Calculated properties

At the r2SCAN level, tetragonal Fe4Ge6Hf in I-42m, tetragonal shows a unit cell dimension a of 6.071 Å, a cell parameter along the c axis of 8.653 Å, a volumetric mass density of 8.723 g/cm³, a ⟨d_NN⟩ of 2.333 Å and a minimum atomic pair distance r_min of 2.262 Å.
At the r2SCAN level, substitutional iodine on the tellurium site (next to 4 Zn) in monoclinic Mg2Se3Te3Zn4 in Cm, monoclinic (1 of 9 replaced) shows a unit cell dimension a of 15.73 Å, a b of 4.289 Å, a cell parameter along the c axis of 10.14 Å, an average bond length at the dopant site (4 nearest neighbors) of 2.948 Å and a relative change in mean atomic volume of 1.741 %.